* mu-Ta6Co7, sheared by +4.5% between the [11-20] and [1-100] axes: MACE-MPA-0 (machine-learned potential) energy relative to the unstrained cell 7.077 meV/atom, shear stress 3.692 GPa
* InN (indium nitride) in F-43m, (001) plane strained biaxially by -3%: GFN1-xTB (tight binding) energy relative to the unstrained cell 10.54 meV/atom, mean in-plane stress, positive in tension -3.264 GPa
* double perovskite La2CrFeO6 in R-3, [0001] axis strained uniaxially by -1%: MACE-MPA-0 (machine-learned potential) (remark: not the ground state) energy relative to the unstrained cell 0.785 meV/atom, uniaxial stress, positive in tension -2.017 GPa
* 8H-SiC in P63mc, -1.5% uniaxial strain along [11-20]: Tersoff (force field) energy relative to the unstrained cell 3.290 meV/atom, uniaxial stress, positive in tension -6.785 GPa
* In3GaTe2Se2 in C2, uniaxially strained by -2.4% along [001], zero transverse strain: DFT-r2SCAN energy relative to the unstrained cell 3.536 meV/atom, uniaxial stress, positive in tension -1.497 GPa
* CuTe (copper telluride), 2D slab, biaxial in-plane strain ε = +3%: DFT-PBE (remark: doubtful) energy relative to the unstrained cell 9.591 meV/atom
* Li2CdSiO4 in C2/m, +2.4% biaxial strain in the (001) plane: DFT-PBEsol energy relative to the unstrained cell 6.803 meV/atom, mean in-plane stress, positive in tension 4.794 GPa
* GeSnS3Se in P3m1, (0001) plane strained biaxially by -4.5%: DFT (LDA) energy relative to the unstrained cell 47.00 meV/atom, mean in-plane stress, positive in tension -8.601 GPa
* Ag2TaNbO6 (silver tantalum niobium oxide) in R3, (0001) plane strained biaxially by -1%: rev-vdW-DF2 energy relative to the unstrained cell 1.903 meV/atom, mean in-plane stress, positive in tension -2.520 GPa
* Cr3FeSi4 (chromium iron silicide) in R3, (0001) plane strained biaxially by +3.6%: MACE-MPA-0 (machine-learned potential) energy relative to the unstrained cell 33.11 meV/atom, mean in-plane stress, positive in tension 11.47 GPa
* β-GaS in P63/mmc, +2% biaxial strain in the (0001) plane: MACE-MPA-0+D3(BJ) (machine-learned potential) energy relative to the unstrained cell 7.485 meV/atom, mean in-plane stress, positive in tension 2.546 GPa
* HfTi2 in C2/m, -1.2% uniaxial strain along [001]: PET-OMat-S (machine-learned potential) energy relative to the unstrained cell 1.157 meV/atom, uniaxial stress, positive in tension -1.476 GPa
* MgZnSn2O6 in R3, +2.4% biaxial strain in the (0001) plane: PBE+D3(BJ) energy relative to the unstrained cell 13.28 meV/atom, mean in-plane stress, positive in tension 7.404 GPa
* NiO (nickel oxide) in R-3m, [0001] axis strained uniaxially by +2.4%: MACE-MPA-0 (machine-learned potential) energy relative to the unstrained cell 5.384 meV/atom, uniaxial stress, positive in tension 7.756 GPa
* Ga3Al3As5Sb in P3m1, -1.5% biaxial strain in the (10-10) plane: DFT-PBE energy relative to the unstrained cell 4.525 meV/atom, mean in-plane stress, positive in tension -1.961 GPa
* CrSi2-type TaGe2, (10-10) plane strained biaxially by -4.5%, remaining dimensions unchanged: PET-MAD-S 1.6 (machine-learned potential) energy relative to the unstrained cell 90.34 meV/atom, mean in-plane stress, positive in tension -23.32 GPa